4H-SiC (space group No. 186), P–As complex (P_Si–As_Si), 4H polytype, charge 0, on the Si site with 4 C at 1.88 to 1.89 Å and the Si site with 4 C at 1.89 to 1.90 Å, atom: As with 4 C at 1.97 to 2.48 Å, part of the defect; HSE06 ΔSCF on r2SCAN geometries (remark: such values missed their lab check); core-level As 3d binding-energy shift (relative to As on Si's site at charge +1) -2.16 eV
bare (110)-oriented NiAl surface, ordered monolayer of the phosphonic acid C12H24F3O3P (R-PO(OH)2 → RPO3H* + ½ H2, R = 12,12,12-trifluorododecyl); optB88-vdW on rev-vdW-DF2 geometries (remark: not checked against measurements; a small difference, which magnifies errors); reaction energy per added molecule (on going from 2.89 to 3.46 per nm², negative if favourable) -3.6 eV; reaction energy per added molecule (on going from 3.46 to 4.33 per nm², negative if favourable) -4.3 eV
ferroelectric LiNbO3 (space group No. 161), Pt interstitial (Pt_i); DD-RSH-CAM (remark: a lower state may be missing; a charge may not be stable; the guest may have taken a host atom's site; this method missed its lab check on levels); emission width at 300 K (hole capture at charge +3) 0.88 eV
hexagonal Ti (space group No. 194), diffusion of interstitial He, in a 1 bar helium atmosphere, along [001] where transport is fastest, solute assumed to remain dilute and form no compounds; r2SCAN+rVV10 + harmonic transition-state theory on rescaled r2SCAN geometries and vibrations (remark: not checked against measurements); log10 of the permeability in atoms/(m s) (100 °C) -26.5; log10 of the permeability in atoms/(m s) (400 °C) -7.0; log10 of the permeability in atoms/(m s) (800 °C) 2.1
alpha-quartz SiO2 (space group No. 154), S–C complex (S_O–C_Si), charge +1, spin 1/2, about C1 symmetry, nucleus: O with 2 Si at 1.61 Å, 2.88 Å from the atom with the most spin; r2SCAN on HSE06 geometries; quadrupole coupling eQVzz/h of ¹⁷O -4.54 MHz; net spin on the atom (in its Voronoi cell) 0.038 electrons
N_O near the a-HfO2/a-In3GaZn2O8 interface, 2.6 Å into the a-In3GaZn2O8 from interface 1; HSE06 (remark: one site in one model; shallow levels aren't counted; includes a wider rearrangement of the stack; a more oxidized form may be more stable; its depth differs with its charge); stable charge with the Fermi level at the VBM of amorphous In3GaZn2O8 5 e; stable charge with the Fermi level at the CBM of amorphous In3GaZn2O8 -1 e
monoclinic HfO2, Ba–Al complex (Ba_Hf–Al_Hf), charge -3, atom: Ba with 8 O at 2.39 to 3.20 Å, part of the defect; r2SCAN ΔSCF (remark: such values missed their lab check, which had only other elements); core-level Ba 3d binding-energy shift (relative to Ba on Hf's site at charge -2) 0.14 eV; initial-state part of the Ba 3d shift (relative to Ba on Hf's site at charge -2) 0.13 eV; final-state (screening) part of the Ba 3d shift (relative to Ba on Hf's site at charge -2) 0.01 eV
bare (111)-oriented nickel surface, ordered monolayer of the amine C8H19N (R-NH2 → RNH2*, R = octyl), grafting density 5.5 molecules/nm², 2 per simulation cell; rev-vdW-DF2 (remark: this kind of calculation missed its lab check; such changes were mostly too negative; not every molecule is bonded to the surface); change in work function on coating -2.20 eV
formation of MoO(NH)* and HCl* from MoO(HCl)(NH)* on the Mo/N-terminated (001) facet of β-phase Mo2N; harmonic transition-state theory on r2SCAN+rVV10//rev-vdW-DF2 (remark: the same calculation in rev-vdW-DF2 missed its lab check on barriers; the program warned about an electronic state; no saddle was found on the path); log10 of the forward rate constant in s⁻¹ (200 °C) 10.3; log10 of the forward rate constant in s⁻¹ (300 °C) 11.2; log10 of the forward rate constant in s⁻¹ (400 °C) 11.8; log10 of the backward rate constant in s⁻¹ (300 °C, per site at unit coverages) 10.0
a-In-Ga-O (cation ratio In:Ga = 1:2), Ga atom (bonded to 4 O; 2.59 Å from the defect) at interstitial H (charge -1; as a hydroxyl; nearest metals Ga at 2.5 Å, Ga at 2.6 Å, In at 2.7 Å, In at 3.2 Å and Ga at 3.2 Å); HSE06 on r2SCAN geometries (remark: such values missed their lab check; a learned potential made the glass; metals trap two of the electrons, and in HSE06 such forms are almost never as stable as charge +1); quadrupole coupling C_Q of ⁷¹Ga 17.9 MHz
the reaction Ru(CH2CHCHCH2)(PhEt)* → Ru(cyclo[C(CH2CH2)CHCHCHCHCH])(CH2CHCHCH2)* + H* on Ru(10-15) precovered with 1.2 PhEt per nm², 1.69 nm² cell, PhEt: ethylbenzene; RPBE//rev-vdW-DF2 (remark: the barrier may be too high, as the path starts above the reactants' lowest state); energy of the transition state relative to the gas-phase reactant 0.00 eV
a-Nb2O5, reaction Nb-O + H2 → Nb-H + H-O of one molecule with one Nb-O bond, one bond chosen for a low-lying TS, d(Nb–O) = 3.99 Å, ∠Nb–O–Nb = 55° and 167° from this bond, 6 O on the attacked Nb, 2 Nb on the leaving O; transition-state theory on r2SCAN+rVV10 (remark: not checked against measurements; a learned potential made the glass; other bonds change too; the search is unsure in glasses with a metal; reducing the cations instead may be far more favourable; the attacked bond doesn't fully break; counted from a lower form of the glass; no tunnelling or back reaction); log10 of the rate per bond in s⁻¹ (in equilibrium with the gas at 1 bar, 400 °C) 1.6; log10 of the rate per bond in s⁻¹ (in equilibrium with the gas at 1 bar, 900 °C) 3.8
bixbyite In2O3 (space group No. 206), Zn-on-In substitution (Zn_In), In site with 6 O ligands, mean bond length 2.19 Å, net spin moment 1 μB when the charge is 0 and 0 μB when it is -1, metastable geometry at charge 0; HISS (remark: the same atoms are lower as another defect; this method missed its lab check); transition level above valence band (0/-1) 1.24 eV; transition level below conduction band (0/-1) 2.31 eV
O1 Zn1, N-on-O substitution (N_O), neutral charge state, 1 unpaired electron, defect concentration 1 × 10²⁰ cm⁻³; r2SCAN + T-matrix and Boltzmann transport (remark: this method missed its lab check; leaves out scattering by the defect's spin or reorientation; the change in the bonds probably reaches beyond the atoms calculated); lattice thermal conductivity at 300 K (perpendicular to c) 40.4 W/(m K); lattice thermal conductivity at 300 K (along c) 44.8 W/(m K)
monoclinic ZrO2 (space group No. 14), vanadium-on-Zr substitution, charge -2, spin 3/2, about C1 symmetry, nucleus: Zr with 7 O at 2.03 to 2.28 Å, 3.14 Å from the atom with the most spin; HSE06 (remark: hardly checked against measurements for such a metal; the isotropic part is numerically unsure by about 3 MHz; the isotropic part lacks core polarization); principal ⁹¹Zr hyperfine value (smallest in size) -1.47 MHz; principal ⁹¹Zr hyperfine value (middle in size) -1.59 MHz; principal ⁹¹Zr hyperfine value (largest in size) -2.05 MHz
α-Al2O3 (space group R-3c), Hf on Al's site next to interstitial O, charge +2, spin 1/2, about C1 symmetry; PBEsol on HSE06 geometries; net spin on all the Al atoms 0.01 electrons; net spin on all the Hf atoms 0.00 electrons; net spin on all the O atoms 0.99 electrons
gas-phase ligand exchange Ir(Me-amd)(CO)2 + Si2H6 → IrH(CO)2 + CH3NC(CH3)N(CH3)SiH2SiH3, Me-amd: N,N'-dimethylacetamidinate; PBE0-D3(BJ)//ωB97X-D3(BJ) (remark: not checked against measurements); transition-state enthalpy at 298 K (relative to the separated reactants, singlet path, step 2 of 2) 42.4 kJ/mol
RuAl(110) (clean surface), surface Al atom (bonded to 6 Ru and 4 Al, and to Mg of the adsorbate; 0.1 Å below the adsorbate-free surface's top heavy atom; one of 2 alike) beside intact adsorbed MgCp2, adsorbate coverage of 1.00 per nm²; r2SCAN on r2SCAN+rVV10 geometries (remark: partly dissociated, with a bond stretched by over 18%; at best metastable, as a reacted form is lower); Bader charge of Al (ground state) 1.75 e; Bader charge of Al (with the core hole, counting its charge) 0.30 e
a-Ru36Al24C40, quenched from the melt; PBEsol (remark: some light atoms bonded to each other; not fully relaxed; a learned potential made the glass); shortest distance from Al to the nearest Al 2.52 Å; shortest distance from Al to the nearest Ru 2.39 Å; shortest distance from Al to the nearest C 1.91 Å; shortest distance from Ru to the nearest Ru 2.49 Å; shortest distance from Ru to the nearest C 1.85 Å; shortest distance from C to the nearest C 1.32 Å
aqueous etching reaction in which HF acts with HCl to split the Si–N bond of Si(NH2)2(OH)-N(SiH3)2 (a model cluster for Si3N4), 3 more waters included explicitly, 1 mol dm⁻³ etchant with its components already associated, proceeds associatively; ωB97M-V/C-PCM//B3LYP-D4 (remark: this method missed its lab check; in ωB97M-V/SMD it lies below a neighboring minimum, so is no barrier from that side); Gibbs energy of the second transition state relative to the separated reactants (H transfer, 25 °C) -47.7 kJ/mol; Gibbs energy of the fourth transition state relative to the separated reactants (H transfer, 25 °C) -81.1 kJ/mol
Hf0.75Zr0.25O2:Ti (Pca2₁, Ti on 6.25% of cation sites), fully relaxed at zero stress, one Hf23Zr7Ti2O64 special quasirandom structure, uniform switching path that exchanges the polar and spacer layers; PBEsol (remark: the same calculation in r2SCAN+rVV10 missed its lab check; another path to the same state is lower; real films switch at far lower fields); intrinsic coercive field from the path's steepest slope (forward) 13.2 MV/cm; intrinsic coercive field from the path's steepest slope (backward) 13.6 MV/cm
amorphous mixed oxide of indium, gallium and zinc in the atomic proportions 4:1:1, In atom (with a share of the trapped electrons; neighbours O at 2.08, 2.18, 2.21 and 2.23 Å; nearest metal In at 2.99 Å; 1.88 Å from the defect) at an O vacancy with one H 4.0 Å away (charge -1; as H on metal; the missing O was bonded to 4 In; the metals nearest to the vacant site are In at 1.7 Å, In at 1.9 Å, In at 2.0 Å, Zn at 3.7 Å and Ga at 3.8 Å); LAK on r2SCAN geometries (remark: such values missed their lab check, which had only other elements; a learned potential made the glass; metals trap two of the electrons, and in HSE06 such forms are almost never as stable as charge +1; the sign means little, as η is near 1); quadrupole coupling C_Q of ¹¹⁵In -193 MHz; field-gradient asymmetry η 0.96
OH-terminated amorphous InGaZnO4 (6.9 OH nm⁻²), C atom (in C2H7O3Sn; bonded to 3 H and O; one of 2 alike) of the adsorbed product of the step O-Sn(OMe)3* + H2O → O-Sn(OH)(OMe)2* + MeOH (earlier: Sn(OMe)4 monomer binds at O-H and loses OMe as MeOH), adsorbate coverage of 0.86 per nm²; HSE06 ΔSCF on r2SCAN+rVV10 geometries (remark: not checked against measurements; one small patch, and a learned potential made the glass; the surface is metastable, as it has a lower form; the product may have lower forms); core-level C 1s binding-energy shift (relative to C bonded to 3 H and O in gaseous Sn(OMe)4) -1.06 eV
wurtzite GaN (space group P63mc), W on Ga's site, charge +1, spin 1, about C3v symmetry, nucleus: N with 4 Ga at 1.94 to 1.95 Å, 4.99 Å from the atom with the most spin, mean of 3 alike; HSE06; isotropic ¹⁴N hyperfine coupling a 0.94 MHz; axial ¹⁴N hyperfine coupling b (A∥ = a + 2b) 0.12 MHz; quadrupole coupling eQVzz/h of ¹⁴N 0.15 MHz; field-gradient asymmetry η 0.16; net spin on the atom (in its Voronoi cell) 0.004 electrons; net s spin on the atom (in its PAW sphere) 0.001 electrons